Within PBE+D3(BJ), a 2D sheet of ordered As2S1.5Se1.5 (remark: doubtful) is found to have a CBM depth below vacuum of 4.30 eV.